MgO, defect pair of a B atom occupying a Mg lattice site and a Ti atom occupying a Mg lattice site (B_Mg–Ti_Mg), charge 0, spin 3/2, about C1 symmetry, nucleus: Mg with 6 O at 2.02 to 2.12 Å and 1 B at 2.53 Å, 4.26 Å from the atom with the most spin
functional: r2SCAN on HSE06 geometries
remark: a state with opposed spins is lower; the ground state is unsure; the isotropic part lacks core polarization
isotropic ²⁵Mg hyperfine coupling a: -1.36 MHz
axial ²⁵Mg hyperfine coupling b (A∥ = a + 2b): -0.07 MHz